DFT results

| compound | system | method | remark | result |
|---|---|---|---|---|
| Al(CH3)2Cl2(a) → Al(CH3)2Cl(a) + Cl(a) on NiAl(110)-Al/Ni | - | harmonic transition-state theory on rev-vdW-DF2 | this method missed its lab check on barriers | log10 of the forward rate constant in s⁻¹ (200 °C) 8.9; log10 of the forward rate constant in s⁻¹ (300 °C) 9.5; log10 of the forward rate constant in s⁻¹ (400 °C) 10.0; log10 of the backward rate constant in s⁻¹ (300 °C, per site at unit coverages) 9.2 |
| surface reaction Si3H8* → SiH3SiHSiH3* + H* on the Si-terminated MnP-type RhSi(011) surface (axes b < a < c) | - | harmonic transition-state theory on optB88-vdW//rev-vdW-DF2 | the same calculation in rev-vdW-DF2 missed its lab check on barriers; it probably has a faster way to split | log10 of the forward rate constant in s⁻¹ (200 °C) 8.5; log10 of the forward rate constant in s⁻¹ (300 °C) 9.7; log10 of the forward rate constant in s⁻¹ (400 °C) 10.6; log10 of the reaction probability per collision from the gas (300 °C) -1.6 |
| reaction dmap* → CH3N(CH3)CH2C(CH3)O* + H* on Cu(111) | dmap: 1-dimethylamino-2-propoxide | harmonic transition-state theory on RPBE//rev-vdW-DF2 | - | log10 of the forward rate constant in s⁻¹ (200 °C) 3.7; log10 of the forward rate constant in s⁻¹ (300 °C) 5.4; log10 of the forward rate constant in s⁻¹ (400 °C) 6.7; log10 of the backward rate constant in s⁻¹ (300 °C, per site at unit coverages) 6.1 |
| hydrogen transfer from adsorbed CH2CH to the Si-terminated TiSi(210) surface (b < c < a setting) to form adsorbed CH2C | - | harmonic transition-state theory on r2SCAN+rVV10//rev-vdW-DF2 | the same calculation in rev-vdW-DF2 missed its lab check on barriers | log10 of the forward rate constant in s⁻¹ (200 °C) 4.4; log10 of the forward rate constant in s⁻¹ (300 °C) 6.0; log10 of the forward rate constant in s⁻¹ (400 °C) 7.1; log10 of the backward rate constant in s⁻¹ (300 °C, per site at unit coverages) 8.1 |